First-principles data

HISS run on O_i near the a-HfO2/a-In2O3 interface, 3.4 Å from interface 2 in a-HfO2, coordinated by 3 Hf and 1 O in the 0 charge state and by 3 Hf in the -2 charge state (remark: one site in one model; its depth differs with its charge; the same calculation in HSE06 missed its lab check) finished: thermodynamic charge-state transition energy (0/-2) measured from the valence band top of amorphous In2O3 = 2.81 eV